Calculated properties

[hybrid DFT (HSE06)] hexagonal La2O3 (space group P-3m1), C on O's site, charge 0, spin 1, on the O site with 6 La at a mean 2.73 Å, about C2h symmetry, nucleus: La with 7 O at 2.36 to 2.74 Å, 5.14 Å from the atom with the most spin, mean of 4 alike (remark: the isotropic part lacks core polarization): isotropic ¹³⁹La hyperfine coupling a = 2.74 MHz, axial ¹³⁹La hyperfine coupling b (A∥ = a + 2b) = 0.33 MHz